Simulation summary

Q: What does r²SCAN+rVV10 give for As1 Cl5 Sr4 (C2/m, monoclinic)?
A: The hole effective mass along [010] is 0.46 m₀ and the hole mass 14° off the c-axis is 33 m₀.

Task: estimate the r²SCAN+U result for Cr1 Ga1 O6 Ta1 (P4_2nm, tetragonal).
Answer: hole effective mass in the ab plane 2.2 m₀ and hole eff. mass (c direction) 4.1 m₀

Task: estimate the r²SCAN+rVV10 result for SrLaAgS3 (Pnma).
Answer: hole eff. mass (c direction) 0.86 m₀, hole effective mass along [010] 1.4 m₀ and effective hole mass parallel to a 3.4 m₀

Task: estimate the r²SCAN+U result for Cu1 Fe1 O6 Pb2 Sr2 (Pnc2, orthorhombic).
Answer: hole eff. mass (c direction) 0.41 m₀ and hole effective mass along [010] 0.55 m₀

Q: What does r²SCAN+rVV10 give for C18H15N3O4 (P-1, triclinic)?
A: The hole effective mass along a direction 17° from [1−1−1] is 3.0 m₀ and the hole effective mass along a direction 22° from [11−1] is 10 m₀.

Task: estimate the r²SCAN+rVV10 result for Ba4 S6 U1 (R-3c, rhombohedral).
Answer: hole effective mass in the ab plane 22 m₀ and hole eff. mass (c direction) 37 m₀

Q: What does r²SCAN+U give for O5 Sc1 Ti2 (Cc, monoclinic)?
A: The hole mass 17° off the c-axis is 3.9 m₀, the hole effective mass along [010] is 7.7 m₀ and the effective hole mass along a direction tilted 17° from the normal to the b–c plane is 7.9 m₀.

Q: What does r2SCAN meta-GGA give for Al2 O7 Si2 (C2/c, monoclinic)?
A: The hole effective mass along [010] is 2.6 m₀, the hole mass 28° off the c-axis is 4.8 m₀ and the effective hole mass along a direction tilted 28° from the normal to the b–c plane is 8.2 m₀.

Task: estimate the r²SCAN+U result for perovskite-type CdVO3.
Answer: hole eff. mass (c direction) 3.4 m₀, hole effective mass along [010] 3.4 m₀ and effective hole mass parallel to a 3.7 m₀

Q: What does r2SCAN meta-GGA give for Bi1 O4 Rb2 Sb1 (C2, monoclinic)?
A: The hole mass 13° off the c-axis is 1.0 m₀, the hole effective mass along [010] is 5.3 m₀ and the effective hole mass along a direction tilted 13° from the normal to the b–c plane is 9.3 m₀.

Task: estimate the r2SCAN meta-GGA result for herderite (CaBe(PO4)F).
Answer: effective hole mass parallel to a 6.8 m₀, hole effective mass along [010] 9.3 m₀ and mh* (⊥ ab plane) 24 m₀

Q: What does r²SCAN+rVV10 give for F2 O1 Rb4 (Pbam, orthorhombic)?
A: The hole eff. mass (c direction) is 3.0 m₀.

Task: estimate the r²SCAN+U result for Ca2CrRuO6 (C2/m).
Answer: hole effective mass along [010] 2.6 m₀, hole mass 8° off the c-axis 3.4 m₀ and effective hole mass along a direction tilted 8° from the normal to the b–c plane 6.0 m₀

Task: estimate the r2SCAN meta-GGA result for Ac1 Cu1 N4 Th2 (Cmcm, orthorhombic).
Answer: effective hole mass parallel to a 0.75 m₀, hole eff. mass (c direction) 2.3 m₀ and hole effective mass along [010] 3.6 m₀

Q: What does r2SCAN meta-GGA give for olivine-type Mn2SiS4 (Pnma)?
A: The hole effective mass along [010] is 0.51 m₀ and the hole eff. mass (c direction) is 1.4 m₀.

Q: What does r2SCAN meta-GGA give for F6 K1 Li1 Pb1 (P-31c, trigonal)?
A: The hole effective mass in the ab plane is 16 m₀.

Q: What does r²SCAN+rVV10 give for Er2 K2 Pa1 S6 (C2/m, monoclinic)?
A: The hole effective mass at 4° from the a axis is 30 m₀.

Task: estimate the r2SCAN meta-GGA result for Na2ZnGe2S6 (Cc).
Answer: hole effective mass at 8° from the normal to the ab plane 1.5 m₀, hole effective mass along [010] 1.8 m₀ and hole effective mass at 8° from the a axis 3.6 m₀

Q: What does r²SCAN+rVV10 give for C22H18Br4O4 (C2/m)?
A: The hole effective mass along [010] is 0.42 m₀ and the effective hole mass parallel to a is 3.5 m₀.

Q: What does r²SCAN+rVV10 give for Cu1 Li2 Se4 Ta1 (P-42m, tetragonal)?
A: The hole effective mass in the ab plane is 2.0 m₀ and the hole eff. mass (c direction) is 1.2 m₀.

Q: What does r²SCAN+U give for BaFe2Nb2(PO4)6 (P21/c)?
A: The hole effective mass along [010] is 3.2 m₀ and the hole mass 2° off the c-axis is 14 m₀.

Q: What does r²SCAN+rVV10 give for Fr4 Se4 Ti1 (I-42m, tetragonal)?
A: The hole effective mass in the ab plane is 3.0 m₀ and the hole eff. mass (c direction) is 1.7 m₀.

Q: What does r2SCAN meta-GGA give for Pt1 S1 Si1 (Pbca, orthorhombic)?
A: The hole effective mass along [010] is 0.46 m₀, the hole eff. mass (c direction) is 0.50 m₀ and the effective hole mass parallel to a is 0.51 m₀.

Task: estimate the r²SCAN+U+rVV10 result for Ag1 Cl6 Co1 K1 (C2, monoclinic).
Answer: hole effective mass along [010] 4.5 m₀ and effective hole mass parallel to a 4.7 m₀